Simulation summary

Calculations on the dissociation of adsorbed SiH₃ into adsorbed SiH₂ and H on the Co/Si-terminated CoSi₂(110) surface with harmonic transition-state theory on RPBE//rev-vdW-DF2 yield a log10 of the forward rate constant in s⁻¹ (200 °C) of 11.7, a log10 of the forward rate constant in s⁻¹ (300 °C) of 12.0, a log10 of the forward rate constant in s⁻¹ (400 °C) of 12.3 and a log10 of the backward rate constant in s⁻¹ (300 °C, per site at unit coverages) of 12.3.